{"compound": "4H-silicon carbide", "system": "silicon antisite on the carbon site paired with a magnesium dopant on a silicon site, 4H polytype, charge +3, spin 1/2, on the quasi-cubic site of C and the quasi-cubic site of Si, about Cs symmetry, nucleus: Si with 3 C at 1.83 to 1.91 Å and 1 Mg at 2.37 Å, with the most spin, mean of 2 alike", "method": "PBEsol on HSE06 geometries", "net spin on the atom (in its Voronoi cell) [electrons]": 0.218}
{"compound": "bilayer of H-WSTe (Te-W-S from the bottom) on H-WSTe (S-W-Te from the bottom) in AbA BcB stacking", "system": "site order: bottom to top, uppercase = anion", "method": "optB86b-vdW", "remark": "not checked against measurements; sensitive to the choice of valence shells", "interlayer spacing between the facing atomic planes [Å]": 3.612}